Computed values

PtRh2Ir (P4/mmm) by PBEsol -> D(E) averaged from about 0.2 eV below to about 0.2 eV above EF 1.063 states/eV per atom, average Fermi velocity 4.787 10⁵ m/s, Voigt–Reuss–Hill shear modulus 168.9 GPa, VRH Young's modulus 429.8 GPa, elastic stiffness constant C11 585.9 GPa, elastic stiffness constant C12 148.5 GPa
HgTl2GeTe4 (I-42m), (001) surface, 10.5 Å film by HSE06 -> calculated energy band gap 0.00 eV
Ti4CaO8 (R-3m) by LDA -> D(E) averaged from about 0.4 eV below to about 0.4 eV above EF 0.520 states/eV per atom
CuAg (R-3m), Ag-site Cd (site 3 of 3), 6.67% Cd by HSE06 -> D(E) averaged from about 0.4 eV below to about 0.4 eV above EF 0.222 states/eV per atom
Zr2Hf2SiC2 (Cmcm) by r2SCAN -> transverse wave speed cT in a polycrystalline solid 3.485 km s⁻¹, elastic Debye temperature θD 458.8 K
Zn2CuBSe4 (C2) by GW (G0W0 from r²SCAN) -> calculated energy band gap 1.88 eV
ordered Cd0.5Hg0.5S0.5Te0.5 (I2_12_12_1), Hg-site Ga, 1 in 8 by PBEsol -> calculated gap between the highest occupied and lowest unoccupied levels 0.000 eV
NiFe2Mn (P4mm), (110) surface, 6.9 Å film by HSE06 -> D(E) averaged from about 0.2 eV below to about 0.2 eV above EF 0.336 states/eV per atom, spin polarization near the Fermi level -44.12 %, maximum atom-resolved spin moment 4.083 μ_B
NaLi3Au4Br8 (R-3m) by HSE06 (remark: doubtful: it includes the strain energy of another functional's geometry) -> E_form -0.95 eV atom⁻¹
CuNiMg4 (P4/mcc), (101) surface, 6.0 Å film by r2SCAN -> D(E) averaged from about 0.2 eV below to about 0.2 eV above EF 0.550 states/eV per atom
MnAg3S4 (I-42m) by SevenNet-0 (machine-learned potential) -> Voigt–Reuss–Hill shear modulus 9.82 GPa, VRH Young's modulus 27.99 GPa, elastic stiffness constant C11 67.64 GPa, elastic stiffness constant C12 60.54 GPa, elastic stiffness constant C13 58.01 GPa, elastic stiffness constant C33 73.74 GPa
PtTe5 (Cmmm) by PBEsol -> lowest zone-center optical phonon frequency (negative if imaginary) 43.39 cm^-1
LiCl (P4_2/mnm) by HSE06 -> lattice parameter along the a axis 6.609 angstrom, length of lattice vector c 3.929 angstrom, crystal density 1.640 g cm⁻³, mean nearest-neighbour distance 2.354 angstrom, shortest interatomic distance 2.354 angstrom [experimental value: LiCl (Fm-3m): density = 2.05 g/cm³ (initial density of shock-compression sample)]
Ti2Ge (P4/nmm) by PBEsol -> lattice parameter along the a axis 3.650 angstrom, length of lattice vector c 7.121 angstrom
GaAl5Ag12 (P-62m) by r2SCAN -> D(E) averaged from about 0.4 eV below to about 0.4 eV above EF 0.262 states/eV per atom, mixing energy relative to Ag2Al and Ag2Ga in the P-62m structure 1.273 meV atom⁻¹
Ti3WZrC5 (R3m), neutral C-site vacancy (site 1 of 5), 40-atom cell by r²SCAN+SOC -> D(E) averaged from about 0.4 eV below to about 0.4 eV above EF 0.263 states/eV per atom